H2 K1 Na1 Te2 [Pm, no. 6], ε_[010] = +2.4%, uniaxial / PBE+D3 / average electron effective mass: 0.32 m₀